DFT-LDA predicts that a 2D sheet of CdSn7O8 [Pmm2] (2 layers) (remark: doubtful) has a VBM depth below vacuum of 4.56 eV.

HISS predicts that the (11-20) surface of CsLaTe2 [R3m] (11.7 Å film) has a VBM depth below vacuum of 4.69 eV.

r2SCAN+D3(BJ) gives Cs2HgSnTe4(100) [I-42m] (9.0 Å film) a VBM depth below vacuum of 5.32 eV.

HISS gives Sn3Ge4(100) [C2/m] (14.1 Å film, hydrogen-capped) (remark: doubtful: this k-mesh is coarse for a metal) a VBM depth below vacuum of 4.74 eV.